Calculated properties

AlAuCs₂I₆ in P4/mmm by MACE-MPA-0 (machine-learned potential) -> formation energy -0.99 eV/atom
AlScO₃ in R32 by SevenNet-l3i5 (machine-learned potential) -> formation energy -3.19 eV/atom
TaSi₃C₄ in P3m1 by DFT (LDA) (remark: doubtful: it includes the strain energy of another functional's geometry) -> formation energy -0.04 eV/atom
WC-type MoC by SevenNet-l3i5 (machine-learned potential) -> formation energy -0.19 eV/atom; vs experiment: formation enthalpy = -8.4 kJ/mol (simple hexagonal, 298 K)
In₄NP₂As in R3m by PET-OMat-S (machine-learned potential) -> formation energy -0.03 eV/atom
B2 ScMg, Pmma before structural optimization by PET-OMat-S (machine-learned potential) -> formation energy -0.04 eV/atom
Ti₂NiCo₃ in Amm2 by DFT-PBEsol -> formation energy -0.31 eV/atom
PbCr₃P in P4̄2₁m by DFT-PBEsol (remark: doubtful) -> formation energy 0.29 eV/atom
InLiO₂ in P4/nmm by DFT-PBE (remark: doubtful: it includes the strain energy of another functional's geometry) -> formation energy -1.59 eV/atom
Ga5AlSb6 in Cm by DFT-PBEsol -> formation energy -0.12 eV/atom
fluorite-type GeO₂ by MACE-MPA-0 (machine-learned potential) -> formation energy -1.22 eV/atom; vs experiment: GeO2 (phase not stated): formation enthalpy = -580 kJ/mol (298 K)
wurtzite ZnTe in P6₃mc by RPBE -> formation energy -0.39 eV/atom; vs experiment: ZnTe (F-43m): formation enthalpy = -28.5 kcal/mol, or -0.618 eV/atom (298 K)
FeMgF₄ in Cmmm by DFT-PBEsol -> formation energy -2.65 eV/atom
BiSbTe₃ in C2/m by PBE+D3(BJ) -> formation energy -0.12 eV/atom
NiCr₃O₆ in R3 by DFT (LDA) (remark: not the ground state; doubtful: it includes the strain energy of another functional's geometry) -> formation energy -1.92 eV/atom
Ga₂InBN₄ in P3m1 by DFT-r2SCAN -> formation energy -0.26 eV/atom